Computed values

Mg3Cd3S4Te2 (space group P3m1), Br substituting for Te (next to 3 Cd and 1 Mg), 1 in 8 by HSE06 (remark: doubtful: it includes the strain energy of another functional's geometry) → ΔE_sub 0.25 eV
TiIrSi (space group Pnma), Au on the Ir site (Au_Ir), 1-in-8 replacement by r2SCAN → ΔE_sub 1.72 eV
Pd4AuCu3 (space group P4/mmm), Ni on the Cu site (Ni_Cu) (site 2 of 3), 1-in-12 replacement by vdW-DF-C09 (remark: doubtful: it includes the strain energy of another functional's geometry) → ΔE_sub 0.36 eV
Hg6SeTe5 (space group P2), Cl on the Te site (Cl_Te) (site 1 of 3), 1-in-10 replacement by PBEsol → ΔE_sub -0.28 eV
MgZr6Sn (space group P-6m2), Ta on the Zr site (Ta_Zr) (site 1 of 2), 1-in-18 replacement by r2SCAN → ΔE_sub 0.68 eV
Mg3RhPt2 (space group P-3m1), Cd on the Mg site (Cd_Mg) (next to 4 Pt and 4 Rh), 1-in-24 replacement by HSE06 → ΔE_sub 1.03 eV
ZrCuAl2 (space group C2/m), Ti on the Zr site (Ti_Zr) (16-fold site), 1-in-9 replacement by SevenNet-0 (machine-learned potential) → ΔE_sub 0.29 eV
Co2Ga2Ge (space group P-3m1), Sn substituting for Ga, 1 in 12 by PBEsol → ΔE_sub 0.47 eV